crystal  symmetry  system  theory  specific surface energy [J/m^2]
hexagonal NaGeN  P63mc  (10-10) slab  r2SCAN  0.95